surface reaction cyclo[CH2CH2CH2CH2CH2CH2CH2CH]ad → cyclo[CH2CH2CH2CH2CH2CH2CHCH]ad + Had on Al/Cu-terminated θ-CuAl2(101)
functional: optB88-vdW//rev-vdW-DF2
remark: the same calculation in rev-vdW-DF2 missed its lab check
E_a from the adsorbed reactant: 1.19 eV

reaction H2* → 2 H* on Ni/Si-terminated NiSi(010) (axes b < a < c)
functional: RPBE//rev-vdW-DF2
remark: the reactant is unbound in this method, so this means little
E_a from the adsorbed reactant: 0.39 eV

the reaction RuH2(PF3)4* → RuH(PF3)4* + H* on Ru(0001) precovered with 7.5 O per nm², 1.59 nm² cell
functional: rev-vdW-DF2
remark: this method missed its lab check on clean surfaces' barriers; an adsorbed state may be short-lived; it may split as it lands
E_a from the adsorbed reactant: 0.53 eV

decomposition of surface-bound CH3OH to surface-bound CH3O and H on Mo(110) with 1.8 coadsorbed CH2CHCHCH2 per nm², lateral cell area: 1.12 nm²
functional: r2SCAN+rVV10//rev-vdW-DF2
remark: the same calculation in rev-vdW-DF2 missed its lab check on clean surfaces' barriers; the layer has a lower arrangement that the search missed
E_a from the adsorbed reactant: 0.04 eV
reverse barrier height, E_b,rev, from products at infinite separation on the surface: 1.86 eV
transition-state energy relative to that on the clean surface, both referenced to the gas phase: -0.08 eV

reaction Rh(hfac)(CO)2* → Rh(CO)2* + hfac* on Rh(111) precovered with 15.9 Zn per nm², 1.57 nm² cell, hfac: hexafluoroacetylacetonate
functional: r2SCAN+rVV10//rev-vdW-DF2
remark: the same calculation in rev-vdW-DF2 missed its lab check on clean surfaces' barriers; the slab's lower magnetic state isn't used
E_a from the adsorbed reactant: 0.41 eV
E_a,app (from the gas-phase reactant): -1.16 eV
transition-state energy relative to that on the clean surface, both referenced to the gas phase: 2.21 eV

AlHCl2(ads) → AlHCl(ads) + Cl(ads) on Al-terminated NiAl(100)
functional: optB88-vdW//rev-vdW-DF2
remark: the same calculation in rev-vdW-DF2 missed its lab check
E_a from the adsorbed reactant: 0.30 eV
E_a,app (from the gas-phase reactant): -2.34 eV

CHCHCO(a) → C2H2(a) + CO(a) on the iridium (100) surface
functional: r2SCAN+rVV10//rev-vdW-DF2
remark: the same calculation in rev-vdW-DF2 missed its lab check
E_a from the adsorbed reactant: 0.04 eV

reaction Co(acac)2* → Co(acac)* + acac* on Si-terminated CoSi2(111) precovered with 8.1 H per nm², 1.49 nm² cell, acac: acetylacetonate
functional: RPBE//rev-vdW-DF2
remark: the layer has a lower arrangement that the search missed; DFT didn't follow the whole path; the reactant is unbound in this method, so this means little
E_a from the adsorbed reactant: 0.47 eV

the reaction Ni(dmap)* → Ni* + dmap* on Al-terminated Ni2Al3(10-11), dmap: 1-dimethylamino-2-propoxide
functional: rev-vdW-DF2
remark: this method missed its lab check; an earlier saddle may be higher
E_a from the adsorbed reactant: 0.80 eV

reaction cyclo[CH2CH2CH2CHCH]* → cyclo[CH2CH2CHCHCH]* + H* on Mo/N-terminated β-Mo2N(001)
functional: rev-vdW-DF2
remark: this method missed its lab check
E_a from the adsorbed reactant: 0.26 eV
E_a,app (from the gas-phase reactant): -1.40 eV

reaction Zr(CH3)(Cp)* → Zr(Cp)* + CH3* on Al-terminated D023-ZrAl3(110)
functional: r2SCAN+rVV10//rev-vdW-DF2
remark: the same calculation in rev-vdW-DF2 missed its lab check
E_a from the adsorbed reactant: 0.58 eV